| Compound | Symmetry | Case | Method | Remark | Result |
|---|---|---|---|---|---|
| tetragonal ZnNiIrNb | I-4m2, No. 119 | Al incorporated on the Ni sublattice, 1/8 substitution | r2SCAN meta-GGA | - | ΔE_sub 0.2 eV |
| orthorhombic FeMo3Nb4 | Pmmm, No. 47 | Cr incorporated on the Mo sublattice (14-fold site), 1/12 substitution | r2SCAN meta-GGA | - | near-Fermi-level density of states (DOS, window half-width ≈ 0.4 eV) 0.745 states/eV per atom; spin polarization near the Fermi level 5.09 %; largest on-site spin moment 2.167 Bohr magnetons |
| tetragonal CdLiCsTe2 | I-4m2, No. 119 | K incorporated on the Cs sublattice, 1/9 substitution | r2SCAN+SOC | doubtful: it includes the strain energy of another functional's geometry | ΔE_sub 0.4 eV |
| tetragonal Zn4Pt5Fe | P4/mmm, No. 123 | - | DFT (PBEsol) | - | transverse wave speed c_T in a polycrystalline solid 2.242 km/s; Θ_D (elastic) 311.7 K |
| NbRhPtPd | I-4m2 | neutral Rh-on-Nb antisite, 32-atom cell | r2SCAN+SOC | - | near-Fermi-level density of states (DOS, window half-width ≈ 0.4 eV) 0.732 states/eV per atom |
| tetragonal PtPdCaGe2 | P4/nmm, No. 129 | (100) surface plane, 4.3 Å thick | HSE06 hybrid DFT | doubtful | near-Fermi-level density of states (DOS, window half-width ≈ 0.2 eV) 0.328 states/eV per atom |
| BeZnTe2 | - | (010) film, about 8 Å thick ({11-20} on the underlying hexagonal axes) | HISS | - | electron affinity 2.9 eV |
| tetragonal CoUAs2 | P4/nmm, No. 129 | neutral N interstitial, 32 atoms per supercell | DFT (PBEsol) | - | largest displacement of a host atom 0.423 Å |
| MgLa2CBi | P4/mmm | neutral Mg vacancy, 40-atom cell | DFT (PBEsol) | doubtful | near-Fermi-level density of states (DOS, window half-width ≈ 0.4 eV) 0.410 states/eV per atom |
| monoclinic AgCa2SbS4 | P2/m, No. 10 | - | DFT (PBEsol) | - | mean atomic volume 22 Å³ per atom |
| monoclinic MoEuO4 | C2/c, No. 15 | S incorporated on the O sublattice, 1/16 substitution | PBEsol+SOC | doubtful | total spin moment per cell 27.82 Bohr magnetons; largest on-site spin moment 6.385 Bohr magnetons; maximum absolute local orbital moment 0.507 Bohr magnetons |
| IrAl6Si2 | P-62m | (10-10) surface, 17.3 Å film | HSE06 hybrid DFT | doubtful: it includes the strain energy of another functional's geometry | E_surf 0.9 J/m² |
| monoclinic In3Zn8Ca3 | C2/m, No. 12 | Si incorporated on the In sublattice (8-fold site), 1/6 substitution | DFT-LDA | doubtful: it includes the strain energy of another functional's geometry | ΔE_sub 0.4 eV |
| cubic Te | Pm-3m, No. 221 | (311) surface plane, 9.5 Å thick | DFT-LDA | doubtful | near-Fermi-level density of states (DOS, window half-width ≈ 0.2 eV) 0.450 states/eV per atom |
| Zr2CoGe2 | C2/m | - | HSE06 hybrid DFT | - | near-Fermi-level density of states (DOS, window half-width ≈ 0.2 eV) 0.485 states/eV per atom |
| CdZnO2 | Pna21 | (100) surface, 14.7 Å film | r2SCAN meta-GGA | - | E_surf 1.0 J/m² |
| Ruddlesden–Popper Ti2Sr3O7 | I4/mmm, No. 139 | Au incorporated on the Ti sublattice, 1/8 substitution | r2SCAN+D3(BJ) | doubtful: it includes the strain energy of another functional's geometry | ΔE_sub 11.5 eV |
| orthorhombic CaBa3Te4 | Cmmm, No. 65 | - | HSE06 hybrid DFT | - | theoretical largest energy gap near the Fermi level 2.269 eV; theoretical HOMO-LUMO gap 2.269 eV |
| tetragonal La2Sb | P4/nmm, No. 129 | (101) surface plane, 12.3 Å thick | HSE03 | - | workfunction 2.5 eV |
| rhombohedral Zn3Mg2S4Te | R3m, No. 160 | (11-20) surface plane, 5.9 Å thick | r2SCAN meta-GGA | - | ionisation energy 6.0 eV |
| Sr2Pt4Ga3Sn | P-4m2 | Ge substituting for Sn, 1 in 4 | r2SCAN meta-GGA | - | unit-cell edge length a 4.474 Å; c lattice constant 10.19 Å; average distance from the impurity site to the 4 nearest atoms 2.520 Å; atomic volume change ΔΩ/Ω_0 -0.992 % |
| hexagonal Gd2O2S | - | (10-11) surface plane, 11.8 Å thick | DFT (PBEsol) | - | electron affinity 1.6 eV |
| Sc2GeSe | R-3m | (10-10) surface, 6.6 Å film | DFT-LDA | - | theoretical electronic band gap 0.0 eV |
| Sn2Pd8Pt | - | thin film exposing the (001) face, slab thickness of about 12 Å, surface indexed in the ordered cell | DFT (PBEsol) | - | near-Fermi-level density of states (DOS, window half-width ≈ 0.2 eV) 0.637 states/eV per atom |